Simulation summary

1. F₄INb₂ (Im-3m), (100) slab: r2SCAN+rVV10 E_vac − EF 4.61 eV
2. SSeTi (Pnma), (001) slab: r2SCAN+rVV10 E_vac − EF 5.70 eV